Simulation summary

According to transition-state theory on r2SCAN+rVV10, the reaction Co(CO)3(NO) → Co(CO)2(NO)* + CO (neutral ligand's displacement) on hydroxylated α-Al2O3(0001), with 15.3 bridging OH per nm² (1.37 nm² cell) (remark: not checked against measurements) has a log10 of the rate constant of crossing the barrier in s⁻¹ (from the adsorbed state, 300 °C) of 1.3 and a log10 of the rate constant of crossing the barrier in s⁻¹ (from the adsorbed state, 400 °C) of 3.1. At the transition-state theory on rev-vdW-DF2//r2SCAN+rVV10 level, the reaction GeH3C4H9(g) → GeH2C4H9* + H* (dissociative adsorption) at the two atoms of one dimer (bare Ge and bare Ge) on Ge(001)-(2×1) with all other surface sites capped by H (cell cross-section 2.56 nm² parallel to the surface) (remark: r2SCAN+rVV10 missed its lab check on barriers) shows a log10 of the rate constant of crossing the barrier in s⁻¹ (from the adsorbed state, 300 °C) of 7.6, a log10 of the rate constant of crossing the barrier in s⁻¹ (from the adsorbed state, 400 °C) of 8.3 and a log10 of the rate constant of crossing the barrier in s⁻¹ (from the adsorbed state, 500 °C) of 8.8. At the transition-state theory on r2SCAN+rVV10 level, the reaction O-GeH3* + O3 → O-GeH2(OOOH)* (oxidant's insertion; following O-H* + Ge2H6 → O-GeH3* + GeH4; the grafted Ge is bonded to one O of the surface; GeH3 = germyl) on SiO2(101) surface (α-cristobalite) bearing 4.9 OH/nm² as single silanols (cell cross-section 1.63 nm² parallel to the surface) (remark: not checked against measurements; one determinant describes ozone poorly) shows a log10 of the rate constant of crossing the barrier in s⁻¹ (from the adsorbed state, 300 °C) of 10.3 and a log10 of the rate constant of crossing the barrier in s⁻¹ (from the adsorbed state, 400 °C) of 10.5. According to transition-state theory on HSE06-D3(BJ)//r2SCAN+rVV10 with a CCSD(T) cluster correction, the reaction N-SiI3* + NH3 → N-SiI2(NH2)* + HI (co-reactant's ligand exchange; following N-H* + SiI4 → N-SiI3* + HI; the grafted Si is bonded to one NH of the surface) on β-Si3N4(0001) functionalized with 6.0 NH2 and 6.0 NH per square nanometer (calculated in a cell of 1.50 square nanometers) (remark: r2SCAN+rVV10 missed its lab check on barriers) has a log10 of the rate constant of crossing the barrier in s⁻¹ (from the adsorbed state, 300 °C) of 8.0 and a log10 of the rate constant of crossing the barrier in s⁻¹ (from the adsorbed state, 400 °C) of 8.8.